DFT results

We ran SevenNet-0 (machine-learned potential) on Sc2InAlO6 [R3] and found that its bulk modulus is 175 GPa.

When AlNbTe₄ [#23] ([010]–[001] shear strain: +6.75%) is calculated with B3PW91, the theoretical band gap is 1.4 eV.

When CdHgSTe [#156] ((0001) biaxial strain, ε = +1%) is calculated with DFT (PBEsol) (remark: without LO-TO splitting), the highest zone-center phonon is 255 cm-1.

We ran r2SCAN meta-GGA on CdGeHfMgO₆ [#146] and found that its electron effective mass is 0.35 m_e.